Simulation summary

Q: What does transition-state theory on RPBE with r²SCAN+rVV10's prefactor give for a single Ag adatom on a 3% biaxially stretched Ag(111) surface (remark: not checked against measurements; only a scale, as the barrier is under 3 kT)?
A: The surface-diffusion hop rate per path, lowest-barrier direction, 25 °C is 1.4e+11 s⁻¹, the surface-diffusion hop rate per path, lowest-barrier direction, 100 °C is 2.2e+11 s⁻¹, the surface-diffusion hop rate per path, lowest-barrier direction, 250 °C is 3.7e+11 s⁻¹ and the surface-diffusion hop rate per path, lowest-barrier direction, 400 °C is 5e+11 s⁻¹.

Q: What does transition-state theory on r²SCAN+rVV10 with PBEsol's prefactor give for a single Ir adatom on the Ti(0001) surface (remark: this method missed its lab check on barriers)?
A: The surface-diffusion hop rate per path, lowest-barrier direction, 25 °C is 5.3e+07 s⁻¹, the surface-diffusion hop rate per path, lowest-barrier direction, 100 °C is 4.4e+08 s⁻¹, the surface-diffusion hop rate per path, lowest-barrier direction, 250 °C is 5e+09 s⁻¹ and the surface-diffusion hop rate per path, lowest-barrier direction, 400 °C is 1.9e+10 s⁻¹.

Task: estimate the transition-state theory on RPBE result for a single Mo adatom on Co(0001) with Mg in a quarter of its top layer (remark: not checked against measurements; the adatom is metastable, as it's lower once it enters or rearranges the surface; the added element's arrangement is assumed).
Answer: surface-diffusion hop rate per path, lowest-barrier direction, 25 °C 1.4e-11 s⁻¹, surface-diffusion hop rate per path, lowest-barrier direction, 100 °C 7.9e-07 s⁻¹, surface-diffusion hop rate per path, lowest-barrier direction, 250 °C 0.20 s⁻¹ and surface-diffusion hop rate per path, lowest-barrier direction, 400 °C 200 s⁻¹

Q: What does transition-state theory on RPBE give for a single Pd adatom on one layer of pseudomorphic Pd on Cu(111) (remark: not checked against measurements; the adatom is metastable, as it's lower once it enters or rearranges the surface; the added element's arrangement is assumed; the prefactor is assumed, and may be tenfold off; only a scale, as the barrier is under 3 kT)?
A: The surface-diffusion hop rate per path, lowest-barrier direction, 25 °C is 7e+11 s⁻¹, the surface-diffusion hop rate per path, lowest-barrier direction, 100 °C is 1.4e+12 s⁻¹, the surface-diffusion hop rate per path, lowest-barrier direction, 250 °C is 3.1e+12 s⁻¹ and the surface-diffusion hop rate per path, lowest-barrier direction, 400 °C is 5.3e+12 s⁻¹.

Q: What does transition-state theory on RPBE with r²SCAN+rVV10's prefactor give for a single Cu adatom on 3% biaxially tensile-strained Mo(110) (remark: not checked against measurements)?
A: The surface-diffusion hop rate per path, lowest-barrier direction, 25 °C is 2.1e+08 s⁻¹, the surface-diffusion hop rate per path, lowest-barrier direction, 100 °C is 1.2e+09 s⁻¹, the surface-diffusion hop rate per path, lowest-barrier direction, 250 °C is 8.2e+09 s⁻¹ and the surface-diffusion hop rate per path, lowest-barrier direction, 400 °C is 2.4e+10 s⁻¹.

Task: estimate the transition-state theory on r²SCAN+rVV10 with PBEsol's prefactor result for Rh/Rh(111), single adatom (remark: this method missed its lab check on barriers; functionals disagree on its spin; the slab's magnetism may be an artefact; only a scale, as the barrier is under 3 kT).
Answer: surface-diffusion hop rate per path, lowest-barrier direction, 250 °C 1.1e+11 s⁻¹ and surface-diffusion hop rate per path, lowest-barrier direction, 400 °C 2.1e+11 s⁻¹

Q: What does transition-state theory on PBEsol with r²SCAN+rVV10's prefactor give for a single Ir adatom on two layers of pseudomorphic Pt on Ir(111) (remark: not checked against measurements; functionals disagree on its spin; the added element's arrangement is assumed)?
A: The surface-diffusion hop rate per path, lowest-barrier direction, 25 °C is 1.1e+08 s⁻¹, the surface-diffusion hop rate per path, lowest-barrier direction, 100 °C is 7.4e+08 s⁻¹, the surface-diffusion hop rate per path, lowest-barrier direction, 250 °C is 6.5e+09 s⁻¹ and the surface-diffusion hop rate per path, lowest-barrier direction, 400 °C is 2.1e+10 s⁻¹.

Q: What does transition-state theory on RPBE with r²SCAN+rVV10's prefactor give for a single Co adatom on Ta-substituted Ru(0001) (Ta in 1/4 of the top layer) (remark: not checked against measurements; the added element's arrangement is assumed)?
A: The surface-diffusion hop rate per path, lowest-barrier direction, 25 °C is 16000 s⁻¹, the surface-diffusion hop rate per path, lowest-barrier direction, 100 °C is 730000 s⁻¹, the surface-diffusion hop rate per path, lowest-barrier direction, 250 °C is 5.8e+07 s⁻¹ and the surface-diffusion hop rate per path, lowest-barrier direction, 400 °C is 6.6e+08 s⁻¹.

Q: What does transition-state theory on RPBE with PBEsol's prefactor give for a single Pd adatom on Pd(111) (remark: the same calculation in r2SCAN+rVV10 missed its lab check on barriers; the slab's magnetism may be an artefact)?
A: The surface-diffusion hop rate per path, lowest-barrier direction, 25 °C is 3.4e+10 s⁻¹ and the surface-diffusion hop rate per path, lowest-barrier direction, 100 °C is 7.7e+10 s⁻¹.

Task: estimate the transition-state theory on PBEsol with r²SCAN+rVV10's prefactor result for a single Ti adatom on Al(111) (remark: the same calculation in r2SCAN+rVV10 missed its lab check on barriers).
Answer: surface-diffusion hop rate per path, lowest-barrier direction, 25 °C 1.3e+10 s⁻¹, surface-diffusion hop rate per path, lowest-barrier direction, 100 °C 3.9e+10 s⁻¹ and surface-diffusion hop rate per path, lowest-barrier direction, 250 °C 1.4e+11 s⁻¹

Task: estimate the transition-state theory on RPBE with r²SCAN+rVV10's prefactor result for a single Ru adatom on one layer of pseudomorphic W on Ta(110) (remark: not checked against measurements; the added element's arrangement is assumed).
Answer: surface-diffusion hop rate per path, lowest-barrier direction, 25 °C 0.068 s⁻¹, surface-diffusion hop rate per path, lowest-barrier direction, 100 °C 30 s⁻¹, surface-diffusion hop rate per path, lowest-barrier direction, 250 °C 31000 s⁻¹ and surface-diffusion hop rate per path, lowest-barrier direction, 400 °C 1.5e+06 s⁻¹

Task: estimate the transition-state theory on RPBE with PBEsol's prefactor result for a single Cu adatom on Co-substituted W(110) (Co in 1/4 of the top layer) (remark: not checked against measurements; the added element's arrangement is assumed).
Answer: surface-diffusion hop rate per path, lowest-barrier direction, 25 °C 1.7e+06 s⁻¹, surface-diffusion hop rate per path, lowest-barrier direction, 100 °C 3e+07 s⁻¹, surface-diffusion hop rate per path, lowest-barrier direction, 250 °C 7.7e+08 s⁻¹ and surface-diffusion hop rate per path, lowest-barrier direction, 400 °C 4.7e+09 s⁻¹